Within rSCAN, cubic Sc6In2N in Fm-3m, No. 225 (biaxial ε_∥ = -1.5%, (111) plane) is found to have a density of states within about 0.2 eV of the Fermi level of 0.964 states/eV per atom.

monoclinic SrLaSn4 in P2/m, No. 10 was studied in LDA (remark: doubtful), where its density of states within about 0.2 eV of the Fermi level equals 0.508 states/eV per atom.

monoclinic Sr2Hg2InGa5 in C2, No. 5 was studied in HSE06, where its density of states within about 0.2 eV of the Fermi level equals 0.238 states/eV per atom.

tetragonal InZrN2 in P4/mmm, No. 123 (lattice parameters set to YZrN2 values) was studied in HSE12, where its density of states within about 0.2 eV of the Fermi level equals 0.218 states/eV per atom and its mean Fermi velocity equals 10.16 10⁵ m/s.

Within HSE06, trigonal NaHf2Cl6 in P-31m, No. 162 is found to have a density of states within about 0.2 eV of the Fermi level of 0.607 states/eV per atom.

Within HSE06, Co2GaGe in Fm-3m is found to have a density of states within about 0.2 eV of the Fermi level of 0.247 states/eV per atom, a spin polarisation near the Fermi level of -11.62 % and a largest spin moment on one atom of 1.059 μB.

Within PBEsol, tetragonal LuNiGa5 in P4/mmm, No. 123 (+4.5% (001) biaxial strain, out-of-plane dimension fixed) is found to have a density of states within about 0.2 eV of the Fermi level of 0.395 states/eV per atom, an energy relative to the unstrained cell of 39.72 meV/atom and a mean in-plane stress, positive in tension of 7.710 GPa.

tetragonal UFe4Si4 in I4/m, No. 87 (biaxial ε_∥ = +3.6%, (001) plane) was studied in MS0 (remark: not the ground state), where its density of states within about 0.2 eV of the Fermi level equals 0.631 states/eV per atom, its spin polarisation near the Fermi level equals 48.73 % and its largest spin moment on one atom equals 2.269 μB.

Within r2SCAN, Ba2IrPtIn4 in Amm2 (remark: doubtful) is found to have a density of states within about 0.2 eV of the Fermi level of 0.391 states/eV per atom.

Within HSE06, MoIr3Pt2 in C2/m (on the lattice of MoIr3Co2) is found to have a density of states within about 0.2 eV of the Fermi level of 0.580 states/eV per atom.

Within PBEsol, tetragonal AgZn2GaO4 in I-42m, No. 121 is found to have a density of states within about 0.2 eV of the Fermi level of 0.221 states/eV per atom.

hexagonal AgAl in P6/mmm, No. 191 (lattice parameters set to AgIn values) was studied in SCAN (remark: doubtful), where its density of states within about 0.2 eV of the Fermi level equals 0.364 states/eV per atom.

tetragonal ZnNi3 in I4/mmm, No. 139 was studied in r2SCAN, where its density of states within about 0.2 eV of the Fermi level equals 0.842 states/eV per atom, its mean Fermi velocity equals 2.689 10⁵ m/s, its spin polarisation near the Fermi level equals -65.20 % and its largest spin moment on one atom equals 0.725 μB.

Within PBEsol, L21 TiCu2Al is found to have a density of states within about 0.2 eV of the Fermi level of 0.431 states/eV per atom, a mean Fermi velocity of 4.873 10⁵ m/s, a shear modulus (Hill average) of 64.21 GPa, a Young's modulus (Hill average) of 168.3 GPa, an elastic constant C11 of 186.4 GPa and an elastic constant C12 of 129.3 GPa.

1T-TiSe2 in P-3m1 (-0.75% uniaxial strain along [1-100]) was studied in HSE06+D3(BJ), where its density of states within about 0.2 eV of the Fermi level equals 0.097 states/eV per atom.

Within r2SCAN, monoclinic Ni3AlZn2Ga in C2/m, No. 12 (-2.4% (010) biaxial strain, out-of-plane dimension fixed) is found to have a density of states within about 0.2 eV of the Fermi level of 0.459 states/eV per atom, an energy relative to the unstrained cell of 17.81 meV/atom and a mean in-plane stress, positive in tension of -9.456 GPa.

monoclinic As2Sb2Se3Te3 in Pm, No. 6 was studied in SG4, where its density of states within about 0.2 eV of the Fermi level equals 0.159 states/eV per atom.

tetragonal Ba2AuAg3Ge4 in P-4m2, No. 115 (at 6 GPa) was studied in LDA, where its density of states within about 0.2 eV of the Fermi level equals 0.456 states/eV per atom.

orthorhombic HfWTi2Si4 in Pmm2, No. 25 was studied in LDA, where its density of states within about 0.2 eV of the Fermi level equals 0.487 states/eV per atom.

hexagonal Mo2Ru3Ni3 in P-6m2, No. 187 was studied in r2SCAN+rVV10, where its density of states within about 0.2 eV of the Fermi level equals 0.775 states/eV per atom.

orthorhombic CrIr3Ru2 in Amm2, No. 38 ([010] axis strained uniaxially by -1.5%) was studied in vdW-DF-cx, where its density of states within about 0.2 eV of the Fermi level equals 0.761 states/eV per atom.

Within PBEsol, orthorhombic Mn3Sb in Cmcm, No. 63 (remark: doubtful: it relaxed to a cell whose proportions differ from the given one's by over 8%) is found to have a density of states within about 0.2 eV of the Fermi level of 0.880 states/eV per atom, a spin polarisation near the Fermi level of 16.79 % and a largest spin moment on one atom of 3.093 μB.

hexagonal NbAg2 in P6/mmm, No. 191 (sheared by +3.38% between the [0001] and [1-100] axes) was studied in PBEsol+SOC, where its density of states within about 0.2 eV of the Fermi level equals 0.330 states/eV per atom and its mean Fermi velocity equals 4.776 10⁵ m/s.

orthorhombic IrCu2Al4 in Cmmm, No. 65 (at 4.5 GPa) was studied in PBEsol, where its density of states within about 0.2 eV of the Fermi level equals 0.239 states/eV per atom.